Simulation summary

Calculations on the gas-phase dissociation HfF3⁺ → HfF2⁺ + F with ωB97M-V//ωB97X-D3(BJ) (remark: not checked against measurements) yield a reaction energy for dissociation at 0 K of 6.36 eV.

Calculations on the gas-phase dissociation Co(tmeda)⁺ → Co + tmeda⁺ (tmeda: tetramethylethylenediamine) with ωB97M-V//ωB97X-D3(BJ) (remark: not checked against measurements; far from the other functionals) yield a reaction energy for dissociation at 0 K of 3.99 eV.

Calculations on the gas-phase Cl-loss channel [GaHCl2]⁺ → [GaHCl]⁺ + Cl with ωB97M-V//ωB97X-D3(BJ) (remark: not checked against measurements) yield a reaction energy for dissociation at 0 K of 0.91 eV.

Calculations on the Ta + S⁻ dissociation channel of gas-phase TaS⁻ with ωB97M-V//ωB97X-D3(BJ) (remark: not checked against measurements; unsure, as CCSD(T) disagrees; includes a large, rough spin-orbit shift; spin-contaminated; an atom's spin-orbit lowering may be too small) yield a reaction energy for dissociation at 0 K of 4.26 eV.

Calculations on the gas-phase unimolecular decomposition of the AsHF2 cation to AsF2 + H⁺ with ωB97M-V//ωB97X-D3(BJ) (remark: not checked against measurements) yield a reaction energy for dissociation at 0 K of 5.37 eV.

With ωB97M-V//ωB97X-D3(BJ), we obtain for the PF3⁻ + Ru(CO) fragmentation channel of gas-phase Ru(CO)(PF3)⁻ (remark: not checked against measurements; unsure, as CCSD(T) disagrees) a reaction energy for dissociation at 0 K of 3.43 eV.

Calculations on the gas-phase dissociation dmae⁻ → (CH3)2NCH2CH2 + O⁻ (parent molecule: 2-dimethylaminoethoxyl radical) with ωB97M-V//ωB97X-D3(BJ) (remark: not checked against measurements) yield a reaction energy for dissociation at 0 K of 4.32 eV.

With ωB97M-V//ωB97X-D3(BJ), we obtain for the gas-phase dissociation BHMe2⁺ → BMe2 + H⁺ (remark: not checked against measurements) a reaction energy for dissociation at 0 K of 7.73 eV.

Calculations on the gas-phase dissociation NH2I⁻ (in loosely held pieces) → NHI⁻ (as loosely held pieces) + H with ωB97M-V//ωB97X-D3(BJ) (remark: not checked against measurements; a ground state's spin is unsure) yield a reaction energy for dissociation at 0 K of 3.92 eV.

With ωB97M-V//ωB97X-D3(BJ), we obtain for the gas-phase dissociation LaCl3(SMe2)⁺ → LaCl2(SMe2) + Cl⁺ (remark: not checked against measurements) a reaction energy for dissociation at 0 K of 9.75 eV.

Calculations on the gas-phase dissociation MoO2Cl(OH)⁺ → MoOCl(OH)⁺ + O with ωB97M-V//ωB97X-D3(BJ) (remark: not checked against measurements) yield a reaction energy for dissociation at 0 K of 3.45 eV.

With ωB97M-V//ωB97X-D3(BJ), we obtain for the gas-phase dissociation SnMe2(OMe)⁺ → SnMe2 + OCH3⁺ (rearranged) (remark: not checked against measurements) a reaction energy for dissociation at 0 K of 2.85 eV.

Calculations on the gas-phase unimolecular decomposition of the TeO2(OH)2 cation to TeO(OH)2 + O⁺ with ωB97M-V//ωB97X-D3(BJ) (remark: not checked against measurements) yield a reaction energy for dissociation at 0 K of 4.84 eV.

Calculations on the separation of Lu(OH)⁺ into Lu⁺ and OH fragments in vacuum with ωB97M-V//ωB97X-D3(BJ) (remark: not checked against measurements) yield a reaction energy for dissociation at 0 K of 4.50 eV.

With ωB97M-V//ωB97X-D3(BJ), we obtain for the gas-phase dissociation BH2(OiPr)⁺ → BH2 + OiPr⁺ (rearranged) (remark: not checked against measurements) a reaction energy for dissociation at 0 K of 1.70 eV.

Calculations on the gas-phase dissociation Cu(acac)(CNMe)⁻ → Cu(acac) + CNMe⁻ (as loosely held pieces) (CNMe: methyl isocyanide, acac: acetylacetonato) with ωB97M-V//ωB97X-D3(BJ) (remark: not checked against measurements; the ion is at best metastable; a dipole-bound anion wouldn't show in this basis) yield a reaction energy for dissociation at 0 K of 1.87 eV.

Calculations on the gas-phase dissociation NEtMe⁺ (rearranged) → NEt + CH3⁺ (parent molecule: ethylmethylaminyl radical) with ωB97M-V//ωB97X-D3(BJ) (remark: not checked against measurements) yield a reaction energy for dissociation at 0 K of 7.69 eV.

Calculations on the gas-phase dissociation C6H5Cl⁺ → Ph⁺ + Cl (parent molecule: chlorobenzene) with ωB97M-V//ωB97X-D3(BJ) (remark: not checked against measurements) yield a reaction energy for dissociation at 0 K of 3.39 eV.

With ωB97M-V//ωB97X-D3(BJ), we obtain for gas-phase fragmentation of the GaH(PH3)⁻ anion to H⁻ and neutral Ga(PH3) (remark: not checked against measurements) a reaction energy for dissociation at 0 K of 2.15 eV.

Calculations on the gas-phase dissociation YCl3(NHMe2)⁻ → YCl3⁻ + HNMe2 with ωB97M-V//ωB97X-D3(BJ) (remark: not checked against measurements) yield a reaction energy for dissociation at 0 K of 0.60 eV.

With ωB97M-V//ωB97X-D3(BJ), we obtain for gas-phase fragmentation of the CF2Cl⁻ anion to F⁻ and neutral CFCl (remark: not checked against measurements) a reaction energy for dissociation at 0 K of 2.66 eV.

With ωB97M-V//ωB97X-D3(BJ), we obtain for the gas-phase dissociation Si(OH)2(OEt)⁺ → Si(OH)(OEt)⁺ + OH (remark: not checked against measurements) a reaction energy for dissociation at 0 K of 5.66 eV.

Calculations on the gas-phase dissociation MoO2S⁺ → MoO2⁺ + S with ωB97M-V//ωB97X-D3(BJ) (remark: not checked against measurements) yield a reaction energy for dissociation at 0 K of 3.12 eV.

Calculations on the gas-phase F-loss channel [CHFClI]⁺ → [CHClI]⁺ + F with ωB97M-V//ωB97X-D3(BJ) (remark: not checked against measurements) yield a reaction energy for dissociation at 0 K of 2.71 eV.